Calculated properties

Cd<sub>3</sub>O<sub>2</sub>Cl<sub>2</sub> in P2<sub>1</sub>/c, (001) facet, 11.9 Å thick layer | HSE06 | calculated minimum vertical band gap 2.926 eV